Simulation summary

BaAuGa2 [R-3m] by r2SCAN meta-GGA -> distance between the nearest gold and gallium atoms 2.65 Å, distance between the nearest barium and gallium atoms 3.43 Å
La6NiAl2 [#189] by r2SCAN meta-GGA -> (ρλ)_max (worst transport axis) 37.9 ×10⁻¹⁶ Ω m²
Li2CuPuCl8 [#2] by r2SCAN+rVV10 -> size of the spin moment per copper atom with spin-orbit interaction included 0.58 μB, size of the spin moment per plutonium atom with spin-orbit interaction included 3.66 μB
Ti8CuC4 [#12] by r2SCAN meta-GGA -> C_abs/V of a small sphere in water (400–700 nm) 15 μm²/μm³, C_abs/V of a small sphere in water (700–1350 nm) 6.1 μm²/μm³
Ba5Sr2Zn [Pbam] by r2SCAN meta-GGA -> Fermi-level density of states 0.71 per eV per atom
Sc3CuZn2 [#123] by r2SCAN meta-GGA -> mean Sc Bader volume 12.0 Å³, mean Cu Bader volume 23.3 Å³, mean Zn Bader volume 24.2 Å³
CsV3Br12 [#161] by r2SCAN+U+rVV10 -> formation enthalpy -0.93 eV per atom
Li2CaSiS4 [#121] by r2SCAN shifted to the HSE06 gap -> ordinary-ray index of refraction at a wavelength of 589 nm 2.22, refractive index at 589 nm for light polarized along c 2.20